## Ru solute in Cu
r2SCAN meta-GGA results
stacking-fault energy slope: 1.54 mJ/m² per at.%
solute-free stacking fault energy: 51.1 mJ/m²
excess volume per solute atom: 3.06 Å³

## Re in Cu
r2SCAN meta-GGA results
stacking-fault energy slope: -1.22 mJ/m² per at.%
solute-free stacking fault energy: 51.1 mJ/m²
excess volume per solute atom: 4.50 Å³

## Ti solute in Cu
r2SCAN meta-GGA results
stacking-fault energy slope: 0.781 mJ/m² per at.%
solute-free stacking fault energy: 51.1 mJ/m²
excess volume per solute atom: 5.16 Å³

## Ta in Cu
r2SCAN meta-GGA results
stacking-fault energy slope: -0.376 mJ/m² per at.%
solute-free stacking fault energy: 51.1 mJ/m²
excess volume per solute atom: 7.86 Å³

## Pd in Cu
r2SCAN meta-GGA results
stacking-fault energy slope: 0.920 mJ/m² per at.%
solute-free stacking fault energy: 51.1 mJ/m²
excess volume per solute atom: 4.03 Å³

## Pt solute in Cu
r2SCAN meta-GGA results
stacking-fault energy slope: 1.49 mJ/m² per at.%
solute-free stacking fault energy: 51.1 mJ/m²
excess volume per solute atom: 4.86 Å³

## Li solute in Cu
r2SCAN meta-GGA results
stacking-fault energy slope: -1.20 mJ/m² per at.%
solute-free stacking fault energy: 51.1 mJ/m²
excess volume per solute atom: 0.374 Å³

## In solute in Cu
r2SCAN meta-GGA results
stacking-fault energy slope: -5.08 mJ/m² per at.%
solute-free stacking fault energy: 51.1 mJ/m²
excess volume per solute atom: 9.81 Å³

## Sb solute in Cu
r2SCAN meta-GGA results
stacking-fault energy slope: -8.07 mJ/m² per at.%
solute-free stacking fault energy: 51.1 mJ/m²
excess volume per solute atom: 11.6 Å³

## Se solute in Cu
r2SCAN meta-GGA results
stacking-fault energy slope: -9.56 mJ/m² per at.%
solute-free stacking fault energy: 51.1 mJ/m²
excess volume per solute atom: 7.65 Å³